HSE06 hybrid DFT predicts that TiNbSi4 [P-1] has a longitudinal sound velocity vl (polycrystalline) of 7.811 km/s, a speed of sound (shear waves, polycrystal) of 4.642 km/s and a θD from elastic constants of 629.1 K. DFT (PBEsol) predicts that Ru2CoCu [R-3m] (remark: doubtful) has a total magnetic moment per atom of 0.18 μ_B/atom. DFT (PBEsol) predicts that tetragonal Mg4PdIn [I422] has a calculated energy band gap of 0.00 eV. DFT-LDA predicts that Cs4Hg2PAs [P-6m2] has a calculated energy band gap of 0.00 eV. PET-OMat-S (machine-learned potential) predicts that TaTi3Mo4 [Pmmm] (remark: without LO-TO splitting) has a top zone-centre optical mode of 248 cm^-1. DFT (PBEsol) gives Mo2NiRh [Cmmm] a bulk resistivity at room temperature of 16.0 μΩ-cm. HSE06 hybrid DFT predicts that orthorhombic RhCu2Al3 [Cmmm] has a calculated energy band gap of 0.00 eV. HSE06 hybrid DFT predicts that Ca2CdCuGa6 [C222] has a D(E) averaged from about 0.4 eV below to about 0.4 eV above EF of 0.223 states/eV per atom, a maximum zone-centre phonon frequency ω_max of the modelled cell of 245.0 cm^-1 and a formation energy referenced to the I-4m2 phases of CaCdGa3 and CaCuGa3 of -8.753 meV/atom.